- zinc blende gallium(III) arsenide, boron substitutional on gallium, charge 0, Td symmetry, local vibrational mode: the only one, 3-fold degenerate: r2SCAN fractional contribution of the defect's boron atom to the kinetic energy of the mode 0.94
- 2H-molybdenum(IV) sulfide (space group P63/mmc), defect pair of a carbon substitutional on sulfur and an interstitial hydrogen atom, 2H polytype, at the measured lattice, charge -1, C3v symmetry, local vibrational mode: the 4th highest of 5, 2-fold degenerate: r2SCAN fractional contribution of the defect's carbon atom to the kinetic energy of the mode 0.80, fractional contribution of the defect's hydrogen atom to the kinetic energy of the mode 0.10, fraction of the mode's kinetic energy on a Mo atom 2.12 Å from the defect's C atom (largest fraction among 3 such atoms) 0.03, fraction of the mode's kinetic energy on a Mo atom 2.12 Å from the defect's C atom (2nd largest fraction among 3 such atoms) 0.03, 3rd highest kinetic energy distribution (KED) fraction among the 3 molybdenum atoms 2.12 Å from the defect's carbon 0.03
- CuAu-I ordered GaInAs2, oxygen substitutional on arsenic, In and Ga in alternate (001) planes (the real alloy is mostly random), charge +1, Cs symmetry, local vibrational mode: the highest of 2, mainly a stretch of Ga-O: r2SCAN fractional contribution of the defect's oxygen atom to the kinetic energy of the mode 0.91, kinetic energy distribution (KED) fraction for one gallium atom 1.94 Å from the defect's oxygen 0.08, angle between the c axis and the displacement of the defect O atom 40 °
- beta-silicon nitride (space group P63/m), defect pair of a carbon substitutional on nitrogen and a germanium substitutional on silicon, charge -1, C1 symmetry, local vibrational mode: the only one: r2SCAN fractional contribution of the defect's carbon atom to the kinetic energy of the mode 0.76, kinetic energy fraction of the mode localized on the larger contributor of the 2 Si neighbors at 1.73 Å from the defect C 0.09, lower of the kinetic energy distribution (KED) fractions for the 2 silicon atoms 1.73 Å from the defect's carbon 0.05, angle between the c axis and the displacement of the defect C atom 75 °
- periclase (magnesia), defect pair of a boron substitutional on magnesium and a boron substitutional on magnesium, charge 0, C2 symmetry, local vibrational mode: the 6th highest of 6: r2SCAN (remark: the structure may be metastable in r2SCAN; may lie within the host's longitudinal optical band) fraction of the mode's kinetic energy on the other of the two defect B atoms 0.30, fraction of the mode's kinetic energy on one of the two B atoms of the defect 0.16, fraction of the mode's kinetic energy on an O atom 1.49 Å from the defect's B (larger fraction of 2 such atoms) 0.09, fractional contribution to the mode's kinetic energy from the smaller contributor of 2 oxygen atoms 1.49 Å from the defect's boron 0.05, fractional contribution to the kinetic energy of the mode from one oxygen atom located 1.61 Å from the defect boron 0.02, fractional contribution to the kinetic energy of the mode from one oxygen atom located 1.62 Å from the defect boron 0.02
- α-quartz SiO2 (space group P3221), interstitial B, charge +3, C2 symmetry, local vibrational mode: the 3rd highest of 4, in a phonon gap: r2SCAN fractional contribution of the defect's boron atom to the kinetic energy of the mode 0.33, proportion of the vibrational mode's kinetic energy carried by an O neighbour 1.51 Å away from the B of the defect (greatest share of 3 such neighbours) 0.18, fractional contribution to the kinetic energy of the mode from one oxygen atom located 1.52 Å from the defect boron 0.17, kinetic energy distribution (KED) fraction for the 2nd most contributing of 3 O atoms located 1.51 Å from the defect B 0.06, kinetic energy distribution (KED) fraction for the 3rd most contributing of 3 O atoms located 1.51 Å from the defect B 0.06, squared amplitude of the normalized mass-weighted eigenvector on a Si atom close to the defect 0.04
- 4H-silicon carbide (space group P63mc), defect pair of a chlorine substitutional on carbon and silicon on the carbon site, 4H polytype, charge +1, Cs symmetry, local vibrational mode: the highest of 3, in a phonon gap: r2SCAN (remark: the structure may be metastable in r2SCAN) fractional contribution of the defect's silicon atom to the kinetic energy of the mode 0.46, proportion of the vibrational mode's kinetic energy localised on one silicon atom 2.12 Å from the defect's silicon 0.14, kinetic-energy fraction of the mode carried by the higher-contributing of 2 Si atoms 2.14 Å from the defect's Si 0.11, fractional contribution to the mode kinetic energy from the lesser contributor of 2 silicon atoms 2.14 Å from the defect's silicon 0.05, proportion of the vibrational mode's kinetic energy localised on one silicon atom 2.16 Å from the defect's silicon 0.04, angle between the c axis and the displacement of the defect Si atom 65 °
- baddeleyite (zirconium oxide), defect pair of an aluminum substitutional on zirconium and a carbon substitutional on oxygen, charge +3, at a 3-fold site of O, C1 symmetry, local vibrational mode: the highest of 3, mainly a stretch of O-C: r2SCAN fractional contribution of the defect's carbon atom to the kinetic energy of the mode 0.61, fractional contribution to the kinetic energy of the mode from one oxygen atom located 1.27 Å from the defect carbon 0.37
- alpha-gallium(III) nitride, defect pair of a manganese substitutional on gallium and an interstitial hydrogen atom, charge 0, C3v symmetry, local vibrational mode: the highest of 3, mainly a stretch of N-H: r2SCAN fractional contribution of the defect's hydrogen atom to the kinetic energy of the mode 0.94, fractional contribution to the kinetic energy of the mode from one nitrogen atom located 1.02 Å from the defect hydrogen 0.06, angle between the c axis and the displacement of the defect H atom 0 °
- diamond cubic silicon, defect pair of carbon on a lattice site and gallium on a lattice site, charge -1, C3v symmetry, local vibrational mode: the 2nd highest of 2: r2SCAN fractional contribution of the defect's carbon atom to the kinetic energy of the mode 0.71, fraction of the mode's kinetic energy on a Si atom 1.97 Å from the defect's C atom (largest fraction among 3 such atoms) 0.06, fraction of the mode's kinetic energy on a Si atom 1.97 Å from the defect's C atom (2nd largest fraction among 3 such atoms) 0.06, 3rd highest kinetic energy distribution (KED) fraction among the 3 silicon atoms 1.97 Å from the defect's carbon 0.06, vibration angle of the defect's C atom from a ⟨111⟩ direction 1 °
- Cu2O (space group Pn-3m), N on O's site next to N on O's site, charge -1, D2d symmetry, local vibrational mode: the 3rd highest of 3, shared by the defect's N and N, 2-fold degenerate: r2SCAN fraction of the mode's kinetic energy on one of the two N atoms of the defect 0.39, fraction of the mode's kinetic energy on the other of the two defect N atoms 0.36, fraction of the mode's kinetic energy on a Cu atom 1.80 Å from the defect's N atom (largest fraction among 4 such atoms) 0.07, fraction of the mode's kinetic energy on a Cu atom 1.80 Å from the defect's N atom (2nd largest fraction among 4 such atoms) 0.03, 3rd highest kinetic energy distribution (KED) fraction among the 4 copper atoms 1.80 Å from the defect's nitrogen 0.03, 4th largest fractional contribution to the mode kinetic energy among the 4 Cu neighbours 1.80 Å away from the N of the defect 0.02
- baddeleyite-type hafnium dioxide, defect pair of a silicon substitutional on hafnium and a strontium substitutional on hafnium, charge -2, C1 symmetry, local vibrational mode: the highest of 3, mainly a stretch of O-Si: r2SCAN fractional contribution to the kinetic energy of the mode from one oxygen atom located 1.62 Å from the defect silicon 0.75, fractional contribution of the defect's silicon atom to the kinetic energy of the mode 0.18
- InGaZnO4 (IGZO) (space group P2/m), defect pair of an aluminum substitutional on gallium and the oxygen self-interstitial, Ga and Zn ordered in rows, charge +1, C1 but nearly Cs symmetry, local vibrational mode: the highest of 3, mainly a stretch of O-O: r2SCAN mode kinetic energy fraction on O at 1.34 Å from the defect's O 0.49, fractional contribution of the defect's oxygen atom to the kinetic energy of the mode 0.49
- bixbyite indium sesquioxide (space group Ia-3), defect pair of a carbon substitutional on oxygen and a nitrogen substitutional on oxygen, charge +3, C1 symmetry, local vibrational mode: the 6th highest of 7: r2SCAN fractional contribution to the kinetic energy of the mode from one oxygen atom located 1.35 Å from the defect carbon 0.35, fractional contribution to the kinetic energy of the mode from one oxygen atom located 1.32 Å from the defect carbon 0.34, fractional contribution of the defect's nitrogen atom to the kinetic energy of the mode 0.20, fractional contribution of the defect's carbon atom to the kinetic energy of the mode 0.08, vibration angle of the defect's N atom from a ⟨110⟩ direction 5 °
- α-Al2O3 (space group R-3c), C on O's site, charge -1, C2 symmetry, local vibrational mode: the 2nd highest of 2: r2SCAN (remark: may lie within the host's longitudinal optical band) fractional contribution of the defect's carbon atom to the kinetic energy of the mode 0.59, fraction of the mode's kinetic energy on an Al atom 1.88 Å from the defect's C (larger fraction of 2 such atoms) 0.05, fractional contribution to the mode's kinetic energy from the smaller contributor of 2 aluminum atoms 1.88 Å from the defect's carbon 0.05, angle between the c axis and the displacement of the defect C atom 90 °
- HfZrO4 (HZO) (space group Pc), nitrogen substitutional on oxygen, polar orthorhombic phase, Hf and Zr in alternate (001) planes, charge +3, at a 3-fold site of O, C1 symmetry, local vibrational mode: the 2nd highest of 2, mainly a stretch of O-N: r2SCAN (remark: the structure may be metastable in r2SCAN; may lie within the host's longitudinal optical band) fractional contribution of the defect's nitrogen atom to the kinetic energy of the mode 0.63, fractional contribution to the kinetic energy of the mode from one oxygen atom located 1.46 Å from the defect nitrogen 0.27
- germanium-I, defect pair of an interstitial oxygen atom and an interstitial oxygen atom, at the measured lattice, charge 0, Cs symmetry, local vibrational mode: the 2nd highest of 4, shared by the defect's O and O: r2SCAN fraction of the mode's kinetic energy on the other of the two defect O atoms 0.54, fraction of the mode's kinetic energy on one of the two O atoms of the defect 0.36, kinetic energy distribution (KED) fraction for one germanium atom 1.77 Å from the defect's oxygen 0.07, kinetic energy distribution (KED) fraction for one germanium atom 1.80 Å from the defect's oxygen 0.02, tilt of the oscillation direction away from ⟨111⟩ for the other O atom of the defect complex 0 °
- HfSiO4 (space group I41/amd), Al on Si's site next to interstitial H, charge 0, C1 symmetry, local vibrational mode: the 4th highest of 4, mostly of atoms other than the defect's H, in a phonon gap: r2SCAN (remark: may lie within the host's longitudinal optical band) fractional contribution to the kinetic energy of the mode from one oxygen atom located 0.98 Å from the defect hydrogen 0.58, squared amplitude of the normalized mass-weighted eigenvector on an Al atom close to the defect 0.20, fractional contribution of the defect's hydrogen atom to the kinetic energy of the mode 0.07
- β-gallia (space group C2/m), defect pair of a carbon substitutional on oxygen and an interstitial hydrogen atom, charge +3, at a 3-fold site of O, C1 but nearly Cs symmetry, local vibrational mode: the 3rd highest of 5, a bend or wag of H across its bond to C: r2SCAN fractional contribution of the defect's hydrogen atom to the kinetic energy of the mode 0.94, fractional contribution of the defect's carbon atom to the kinetic energy of the mode 0.03, fractional contribution to the kinetic energy of the mode from one oxygen atom located 1.45 Å from the defect carbon 0.02
- wurtzite ZnO (space group P63mc), vacancy of Zn next to interstitial H, charge -1, Cs symmetry, local vibrational mode: the highest of 5 found about its light atoms, mainly a stretch of O-H: r2SCAN (remark: further local modes may be missing) fractional contribution of the defect's hydrogen atom to the kinetic energy of the mode 0.94, fractional contribution to the kinetic energy of the mode from one oxygen atom located 0.98 Å from the defect hydrogen 0.06, angle between the c axis and the displacement of the defect H atom 71 °
- zinc-blende InP (space group F-43m), Si on In's site next to a vacancy of In, charge -2, Cs symmetry, local vibrational mode: the 6th highest of 6 found about its light atoms, in a phonon gap: r2SCAN (remark: further local modes may be missing) fractional contribution of the defect's silicon atom to the kinetic energy of the mode 0.27, kinetic energy fraction of the mode localized on the larger contributor of the 2 P neighbors at 2.34 Å from the defect Si 0.21, lower of the kinetic energy distribution (KED) fractions for the 2 phosphorus atoms 2.34 Å from the defect's silicon 0.16, kinetic energy distribution (KED) fraction for one phosphorus atom 2.33 Å from the defect's silicon 0.03, kinetic energy distribution (KED) fraction for one phosphorus atom 2.25 Å from the defect's silicon 0.03, vibration angle of the defect's Si atom from a ⟨110⟩ direction 7 °
- zinc blende ZnSe, defect pair of a nitrogen substitutional on selenium and an interstitial hydrogen atom, charge 0, C3v symmetry, local vibrational mode: the 4th highest of 4: r2SCAN fractional contribution of the defect's nitrogen atom to the kinetic energy of the mode 0.78, fractional contribution of the defect's hydrogen atom to the kinetic energy of the mode 0.05, fraction of the mode's kinetic energy on a Zn atom 1.99 Å from the defect's N atom (largest fraction among 3 such atoms) 0.05, fraction of the mode's kinetic energy on a Zn atom 1.99 Å from the defect's N atom (2nd largest fraction among 3 such atoms) 0.05, 3rd highest kinetic energy distribution (KED) fraction among the 3 zinc atoms 1.99 Å from the defect's nitrogen 0.05, vibration angle of the defect's N atom from a ⟨111⟩ direction 0 °
- wurtzite beryllia, defect pair of a boron substitutional on beryllium and an interstitial hydrogen atom, charge -2, C1 symmetry, local vibrational mode: the 2nd highest of 3, a bend or wag of H across its bond to B: r2SCAN fractional contribution of the defect's hydrogen atom to the kinetic energy of the mode 0.91, fractional contribution to the kinetic energy of the mode from one oxygen atom located 1.57 Å from the defect boron 0.04, angle between the c axis and the displacement of the defect H atom 58 °